Calculated properties

trigonal Bi₇AsTe₄ in No. 156 was studied in PBE+D3(BJ), where its volume equals 32.0 Å3/atom.

Within EAM (force field), rhombohedral Ti₃WCo₈ in No. 160 is found to have a single-crystal elastic constant C44 of 65.35 GPa, a Poisson's ratio (Voigt–Reuss–Hill average) of 0.320, an isotropic aggregate V_P of 5.642 km/s, a S-wave velocity of the polycrystalline material of 2.902 km/s and a Debye temperature Θ_D from the average sound velocity of 411.3 K.

trigonal ordered Ga₀.₇₅Al₀.₂₅N in No. 156 (ε_[0001] = -1.6%, uniaxial) was studied in LAK, where its strain energy per atom equals 3.862 meV/atom and its uniaxial stress (tension positive) equals -6.203 GPa.

HfCo2 in Fd-3m (at 3 GPa) was studied in PW91, where its density of states N(E) averaged over approximately E_F ± 0.2 eV equals 1.241 states/eV per atom.

Within PBEsol, a two-dimensional crystal of SnZrF₆ (biaxial strain ε_∥ = -1%) is found to have a calculated E_g^dir of 4.963 eV.

monoclinic nickel phosphorus triselenide in No. 12 (constrained to the NiPS₃ lattice) was studied in PBE, where its net magnetization equals 0.00 μB/atom.

orthorhombic GaAl₂P₃ in No. 44 was studied in GFN1-xTB (tight binding), where its Hill-averaged shear modulus G_H equals 37.71 GPa and its Hill-averaged Young's modulus equals 95.37 GPa.

orthorhombic ordered Sn₀.₇₅Si₀.₂₅O₂ in No. 65 (pressurized to 20 GPa) was studied in r²SCAN, where its average electron effective mass equals 0.29 m_e.

CaF2-type cobalt disilicide was studied in r²SCAN+rVV10, where its wavenumber of the lowest-lying optical phonon at the Brillouin zone centre (negative if imaginary) equals 344.2 cm⁻¹.

ScVPSb in P63mc was studied in PBE, where its formation energy equals -0.81 eV per atom.

orthorhombic sodium tellurite in No. 28 ([100] axis strained by +1.5%, remaining dimensions unchanged) was studied in PBEsol, where its average electron effective mass equals 1.00 m_e.

Within PBE, rhombohedral copper aluminum oxide in No. 160 (constrained to the CuGaO₂ lattice) is found to have a density of states N(E) averaged over approximately E_F ± 0.2 eV of 0.296 states/eV per atom and a mean carrier speed at the Fermi energy of 1.671 10⁵ m/s.